HSE06 on r2SCAN geometries predicts that an O atom (bonded to 1 In, 1 Ga and 2 Zn; 2.47 Å from the defect) at an O vacancy holding one H (charge -1; as H on metal; the missing O was bonded to 3 In and 1 Zn; nearest metals Zn at 1.7 Å, In at 2.0 Å, In at 2.3 Å, In at 2.3 Å and Zn at 3.0 Å) in a-InGaZnO4 (remark: such values missed their lab check; a learned potential made the glass; it may ionize in a larger cell; metals trap two of the electrons, and in HSE06 such forms are almost never as stable as charge +1) has a C_Q (e²qQ/h) of ¹⁷O of 4.10 MHz.